Calculated properties

Within r²SCAN, silver grain boundary diffusion in fcc rhodium at the Σ9 (221)[1-10] symmetric tilt GB (remark: this method missed its lab check) is found to have an activation energy Q for diffusion parallel to [1-10], incl. any defect formation of 2.18 eV, an activation energy Q for diffusion parallel to [11-4], incl. any defect formation of 2.47 eV, a change in diffusion activation energy from bulk to boundary (direction of lowest activation energy) of -1.28 eV and an activation energy in the easiest direction minus the bulk value, plus the segregation energy of -1.62 eV.

A Ga atom (bonded to 4 O; 3.89 Å from the defect) at an O vacancy (charge +2; the missing O was bonded to 4 In; nearest metals In at 2.1 Å, In at 2.4 Å, In at 2.4 Å, In at 2.7 Å and In at 3.6 Å) in amorphous In-Ga-Zn-O (In:Ga:Zn = 10:1:1) was studied in r²SCAN (remark: such values missed their lab check; a learned potential made the glass), where its NQCC C_Q for Ga-71 equals -15.6 MHz and its EFG asymmetry parameter η equals 0.63.

An H atom (neighbours In at 1.72 Å (which has 5 O); nearest O at 2.59 and 2.60 Å) at interstitial H (charge -1; as H on metal; nearest metals In at 1.7 Å, In at 3.0 Å, Ga at 3.1 Å, Ga at 3.3 Å and Ga at 3.6 Å) in amorphous In-Ga-Zn oxide (In:Ga:Zn = 2:3:1) was studied in LAK on r2SCAN geometries (remark: such values missed their lab check, which had only other elements; a learned potential made the glass; usually not the lowest form at this charge), where its ²H C_Q equals 0.063 MHz and its EFG asymmetry parameter η equals 0.08.

Within RPBE-D3//r2SCAN+rVV10, CF2 on an initially clean (110) surface of InAs (0.64 intact molecules per nm²) (remark: the same calculation in r2SCAN+rVV10 missed its lab check; a bond of the surface opens) is found to have an energy of adsorption, negative when adsorption is favorable of -0.83 eV.

An O atom (neighbours In at 2.07 Å (which has 5 O), In at 2.08 Å (5 O), In at 2.08 Å (6 O)) in amorphous indium-zinc oxide (5:1 In:Zn) (quenched sample no. 6, free of defects) was studied in LAK ΔSCF on r2SCAN geometries (remark: not checked against measurements; a learned potential made the glass), where its O 1s BE shift vs. mean O BE of the defect-free film equals -0.15 eV.

Within HSE06, the S_{O}-Fe_{Ga} associate in β-gallia (space group No. 12) (charge +2, spin 5/2, on the O site with 3 Ga at a mean 1.91 Å and the Ga site with 6 O at a mean 2.00 Å, about C1 symmetry, nucleus: Fe with 5 O at 1.94 to 2.10 Å and 1 S at 2.63 Å, part of the defect and with the most spin) (remark: transition-metal guests' couplings missed their lab check; the orbital term is left out, and may be large) is found to have a ⁵⁷Fe Fermi contact coupling of -19.5 MHz and an anisotropic ⁵⁷Fe hyperfine coupling constant b (A∥ = a + 2b) of -0.14 MHz.

Al on the Ti sublattice at the Σ5 symmetric tilt grain boundary with (310) boundary plane and [001] tilt axis in rock-salt TiN (Γ = 1/0.57 atoms/nm²) was studied in PBEsol (remark: not checked against measurements), where its E_seg,min (from a substitutional site in bulk TiN, negative if bound) equals -0.06 eV.

Within transition-state theory with Eckart tunneling on CCSD(T)//ωB97X-D3(BJ) (ωB97X-V for some structures), the gas-phase formation of RuO(HCOO)F3 and HF from RuOF4 and HCOOH by protonolysis (remark: the same calculation in ωB97M-V missed its lab check on rates; overstated, as the saddle lies below the reactants; its basis overbinds saddles with such heavy atoms, so the barrier is probably too low) is found to have a log10 rate constant (cm3 molecule-1 s-1, 100 °C, high-P limit) of -10.9, a log10 rate constant (cm3 molecule-1 s-1, 200 °C, high-P limit) of -11.6, a log10 rate constant (cm3 molecule-1 s-1, 300 °C, high-P limit) of -12.0 and a log10 rate constant (cm3 molecule-1 s-1, 400 °C, high-P limit) of -12.3.

Within HSE06, Ca on Al's site next to Y on Al's site in α-Al2O3 (space group R-3c) (charge 0, spin 1/2, about C1 symmetry, nucleus: Al with 6 O at 1.85 to 1.98 Å, 1.87 Å from the atom with the most spin) is found to have an aluminum-27 nuclear quadrupole coupling eQV_zz/h of -1.98 MHz, an EFG asymmetry parameter η of 0.87, a N↑ − N↓ in the atom's Voronoi cell of -0.006 electrons, a local s-channel spin population (PAW-sphere projection) of -0.002 electrons, an atomic p spin population ρp (PAW sphere) of -0.004 electrons and an atomic d spin population ρd (PAW sphere) of -0.001 electrons.

The Sc_{Si}-F_{C} associate in 4H-carborundum (4H polytype, charge +2, on the C site with 4 Si at 1.88 to 1.90 Å and the Si site with 4 C at 1.88 to 1.89 Å, atom: F with 3 Si at 1.87 to 2.35 Å and 1 Sc at 2.09 Å, part of the defect) was studied in r2SCAN ΔSCF (remark: such values missed their lab check, which had only other elements), where its F 1s XPS chemical shift vs. F on the C site (q = +1) equals 1.02 eV, its initial-state term of ΔEB(F 1s) (reference: F on the C site, defect charge +1) equals 1.24 eV and its final-state component of the F 1s CLS (vs. F_C with q = +1) equals -0.22 eV.

The point defect H_{i} in hexagonal lanthanum(III) oxide (space group No. 164) (charge -1, D3d symmetry, local vibrational mode: the 2nd highest of 3) was studied in r²SCAN, where its harmonic vibrational frequency equals 744 cm⁻¹, its harmonic mode frequency ω (70-site supercell, Brillouin zone sampled at one point) equals 740 cm⁻¹ and its harmonic wavenumber with deuterium substituted for the hydrogen atom of the defect equals 595 cm⁻¹.

Within rev-vdW-DF2, Ni(CH2CHCH2)2* on Al/Ni-terminated NiAl(110) with Ni* preadsorbed at 22.4 nm⁻² (in-plane cell area 0.94 nm²) (remark: this method missed its lab check on clean surfaces; the surface itself rearranges; the layer rearranges into a higher form than its reference, and a lower one may exist; an adsorbed state may be short-lived) is found to have an Ead (negative = bound) of -3.37 eV.